Computed values

Ge3C (Pmn21) by PBEsol → atomic volume 17 A^3/atom
ScTaO4 (Cmmm) by r2SCAN → atomic volume 12 A^3/atom
B20 CoSi by PBE → atomic volume 11 A^3/atom
Sc2GaAlO6 (Cm, monoclinic) by r2SCAN → atomic volume 11 A^3/atom